First-principles data

With rev-vdW-DF2, we obtain for the elementary step SiH₃CH₃* → CH₃* + SiH₃* on Ni-terminated δ-phase Ni₂Si(100) (b < a < c setting) (remark: it probably has a faster way to split; an earlier saddle may be higher) a length of the breaking C-Si bond in the transition state of 3.36 Å, a ν‡ (magnitude of the imaginary frequency, fixed slab) of 29 cm⁻¹, a Q_ads^TS (Bader, net) of -0.14 e and a zero-point vibrational energy correction to the forward reaction barrier of -0.06 eV.